DFT results

Ba$_2$CdIrO$_6$ (Fm$\bar{3}$m, No. 225)
functional: r2SCAN
electron effective mass m$_n$* (density of states): 3.5 mₑ
conduction-band effective DOS at room temperature: 1.6e+20 cm⁻³
splitting between the lowest CB and the next like-spin CB: 0.00 eV
hole eff. mass: 2.7 mₑ
hole DOS effective mass: 3.4 mₑ
hole effective density of states (Nv) at room temperature: 1.6e+20 cm⁻³

MgNiTiO(PO$_4$)$_2$ (Pnma, No. 62)
functional: r2SCAN+U
electron effective mass m$_n$* (density of states): 15 mₑ
conduction-band effective DOS at room temperature: 1.4e+21 cm⁻³
splitting between the lowest CB and the next like-spin CB: 0.00 eV
energy of the opposite-spin conduction band minimum above the CBM: 0.02 eV
hole eff. mass: 5.5 mₑ
hole DOS effective mass: 4.9 mₑ

LaNi$_2$O$_4$ (C2/c, No. 15)
functional: r2SCAN+U
electron effective mass m$_n$* (density of states): 0.70 mₑ
conduction-band effective DOS at room temperature: 1.5e+19 cm⁻³
splitting between the lowest CB and the next like-spin CB: 0.72 eV
energy of the opposite-spin conduction band minimum above the CBM: 0.31 eV
hole eff. mass: 4.6 mₑ
hole DOS effective mass: 3.8 mₑ

Cu2Ti3O8 (C2/m)
functional: r2SCAN
electron effective mass m$_n$* (density of states): 8.2 mₑ
conduction-band effective DOS at room temperature: 5.9e+20 cm⁻³
splitting between the lowest CB and the next like-spin CB: 1.20 eV
hole eff. mass: 6.1 mₑ
hole DOS effective mass: 7.0 mₑ
hole effective density of states (Nv) at room temperature: 4.6e+20 cm⁻³

BH$_3$Se (Pmc2$_1$, No. 26)
functional: r2SCAN+rVV10
electron effective mass m$_n$* (density of states): 1.4 mₑ
conduction-band effective DOS at room temperature: 4.2e+19 cm⁻³
energy separation to the next conduction band: 0.00 eV
hole eff. mass: 1.9 mₑ
hole DOS effective mass: 7.6 mₑ
hole effective density of states (Nv) at room temperature: 5.3e+20 cm⁻³

calcite-type scandium borate
functional: r2SCAN
electron effective mass m$_n$* (density of states): 3.3 mₑ
conduction-band effective DOS at room temperature: 1.5e+20 cm⁻³
energy separation to the next conduction band: 0.31 eV
hole eff. mass: 2.7 mₑ
hole DOS effective mass: 8.8 mₑ
hole effective density of states (Nv) at room temperature: 6.6e+20 cm⁻³

C$_{12}$H$_{28}$N$_4$O$_2$P$_2$ (P$\bar{1}$, No. 2)
functional: r2SCAN+rVV10
electron effective mass m$_n$* (density of states): 11 mₑ
conduction-band effective DOS at room temperature: 9.3e+20 cm⁻³
energy separation to the next conduction band: 1.52 eV
hole eff. mass: 2.8 mₑ
hole DOS effective mass: 3.3 mₑ
hole effective density of states (Nv) at room temperature: 1.5e+20 cm⁻³

CsPaO3 (Pm-3m)
functional: r2SCAN
electron effective mass m$_n$* (density of states): 23 mₑ
conduction-band effective DOS at room temperature: 2.8e+21 cm⁻³
energy separation to the next conduction band: 0.09 eV
hole eff. mass: 0.89 mₑ
hole DOS effective mass: 2.0 mₑ
hole effective density of states (Nv) at room temperature: 7.2e+19 cm⁻³